Computed values

At the r²SCAN level, Bi substituting for Ga in V2GaC (P63/mmc) (1 in 8) shows a substitution energy of 2.11 eV.
At the PET-MAD-S 1.6+D3(BJ) (machine-learned potential) level, W substituting for Se (site 1 of 3) in HfSe3 (P21/m) (1 in 24) shows a substitution energy of 1.78 eV.
According to r²SCAN+SOC, an Ag_Au center in GaAu2MgBa (#119) (substituted fraction x = 1/10) (remark: doubtful: it includes the strain energy of another functional's geometry) has a substitution energy of 1.02 eV.
At the OFR2 level, O substituting for S (4-fold site) in CaBiS2Br (C2/m) (1 in 12) (remark: doubtful: it includes the strain energy of another functional's geometry) shows a substitution energy of -1.11 eV.